First-principles data

crystal	space group	method	density of states within about 0.4 eV of the Fermi level [states/eV per atom]
Hf7TiC2N2	Pmm2	LDA	0.527
Ta₂WSi₂C₅	P3m1, trigonal	r2SCAN	0.354